DFT results

titanium tin selenide (TiSnSe4) (C2/m, #12) by r2SCAN+rVV10 → colour CIELAB (L*) 62, colour CIELAB (a*) 6, colour CIELAB (b*) 1, colour CIELAB (C*) 6
V4MoMn intermetallic (P4/mmm, #123) by r2SCAN meta-GGA → colour CIELAB (L*) 81, colour CIELAB (a*) 0.00, colour CIELAB (b*) 4, colour CIELAB (C*) 4
HfAuZn11 intermetallic (C2/m, #12) by r2SCAN meta-GGA → colour CIELAB (L*) 81, colour CIELAB (a*) 2, colour CIELAB (b*) -1, colour CIELAB (C*) 2
Hf3Tc2In intermetallic (P4/mmm, #123) by r2SCAN meta-GGA → colour CIELAB (L*) 78, colour CIELAB (a*) 0.00, colour CIELAB (b*) -1, colour CIELAB (C*) 1